Computed values

According to ωB97M-V/SMD//B3LYP-D4 with no outer waters, [Cu(C2H2N3)(H2O)5]⁺ in aqueous solution (octahedral, doublet, ligand bound by 1 ring N; ligand, in any protonation state: 1,2,4-triazole) has an intrinsic atomic orbital charge on Cu of 1.42 e, an intrinsic atomic orbital charge on the 1,2,4-triazole ligand of -0.71 e, a mean intrinsic atomic orbital charge per water ligand of 0.06 e, an intrinsic atomic orbital charge on the most positive H of 0.440 e and a spin population on Cu of 0.77.